Q: What does DFT (PBEsol) give for Al2PdAgTa2 (space group C2/m, no. 12) (remark: without LO-TO splitting)?
A: The highest optical phonon frequency at Γ is 482 cm⁻¹.

Q: What does WC give for Mo5Nb (space group Cmmm, no. 65) (remark: without LO-TO splitting)?
A: The highest optical phonon frequency at Γ is 273 cm⁻¹.

Task: estimate the DFT-LDA result for NaK2SbO4 (space group I-4, no. 82) (remark: without LO-TO splitting).
Answer: highest optical phonon frequency at Γ 685 cm⁻¹

Task: estimate the DFT (r2SCAN) result for barium aluminum tantalate (space group Fm-3m, no. 225) (pressurized to 4 GPa) (remark: without LO-TO splitting).
Answer: highest optical phonon frequency at Γ 805 cm⁻¹